Task: estimate the r²SCAN result for Y2O2S [Immm].
Answer: formation energy -3.44 eV per atom

Task: estimate the r²SCAN result for AgThAsO [Cmme, No. 67].
Answer: volume 19.5 Å³ per atom